- Ga7Te10 (space group R32): r2SCAN meta-GGA ΔE for the lowest-energy site swap of two unlike atoms 2.53 eV
- VMnFe4Si2 (space group P4/mmm), elements: metals: r2SCAN meta-GGA ΔE for the lowest-energy site swap of two unlike atoms -0.14 eV
- CaZn (space group Cmcm): r2SCAN meta-GGA (remark: another defect is cheaper) ΔE for the lowest-energy site swap of two unlike atoms 1.89 eV
- UNiGa5 (space group P4/mmm): r2SCAN meta-GGA ΔE for the lowest-energy site swap of two unlike atoms 2.04 eV
- α-ThSi2-type strontium disilicide: r2SCAN meta-GGA ΔE for the lowest-energy site swap of two unlike atoms 3.93 eV
- MgPt7 (space group Fm-3m): r2SCAN meta-GGA ΔE for the lowest-energy site swap of two unlike atoms 0.82 eV